Calculated properties

MoO2I adsorbed on Mo(110) | rev-vdW-DF2 (remark: a bond is so stretched that an adsorbate may be little more than its pieces; some starts fell apart, so it may be short-lived) | adsorption-induced change in zero-point energy: 0.02 eV | adsorbate net charge from Bader charge analysis: -2.11 e | work function shift on adsorption at 1 adsorbate per 1.12 nm²: -0.48 eV | highest harmonic vibrational frequency of the adsorbate: 459 cm⁻¹
MoF4 adsorbed on tetragonal MoSi2(110) with mixed Mo/Si termination | rev-vdW-DF2 | adsorption-induced change in zero-point energy: 0.05 eV | adsorbate net charge from Bader charge analysis: -1.10 e | work function shift on adsorption at 1 adsorbate per 1.25 nm²: 0.49 eV | highest harmonic vibrational frequency of the adsorbate: 568 cm⁻¹